An O atom (neighbours Ga at 1.81 Å (which has 3 O), Zn at 2.00 Å (4 O), In at 2.07 Å (6 O); 2.91 Å from the defect) at interstitial H (charge -1; as H on metal; nearest metals Ga at 1.6 Å, Zn at 3.0 Å, In at 3.0 Å, Zn at 3.1 Å and Ga at 3.2 Å) in amorphous InGaZnO4 quenched at 270 K/ps was studied in LAK on r2SCAN geometries (remark: such values missed their lab check; a learned potential made the glass; usually not the lowest form at this charge; includes a lasting rearrangement of the glass), where its ¹⁷O quadrupole coupling constant (C_Q) equals 4.85 MHz and its quadrupolar asymmetry parameter ηQ equals 0.44.
Within harmonic transition-state theory on RPBE//rev-vdW-DF2, the dissociation of adsorbed N2H4 into adsorbed NH2NH and H on Rh(111) is found to have a log10 k_fwd (s⁻¹) at 200 °C of 5.5, a log10 k_fwd (s⁻¹) at 300 °C of 6.7, a log10 k_fwd (s⁻¹) at 400 °C of 7.6, a common logarithm of the rate constant of the back reaction in s⁻¹ per site, at 300 °C and unit coverages of 3.8 and a log10 of the fraction of gas-phase collisions with the surface that lead to reaction at 300 °C of -5.6.
Within r²SCAN, P substituting for Si at the (112)[1-10] Σ3 symmetric tilt grain boundary in fluorite-type CoSi2 (ground-state solute position, one solute per 1.04 nm² of boundary) is found to have a closest P-Co separation at the solute atom of 2.16 Å, a closest P-Si separation at the solute atom of 2.56 Å, a net Bader charge of the P solute of -0.47 e and a P solute Voronoi volume of 13.2 Å^3.
vacant O site in amorphous In–Ga–Zn oxide (In:Ga:Zn = 2:1:1) (171-atom cell, configuration 6) was studied in HISS (remark: a learned potential made the glass; not checked against measurements), where its migration energy for long-range transport measured from the global-minimum site, charge state +2 equals 1.40 eV.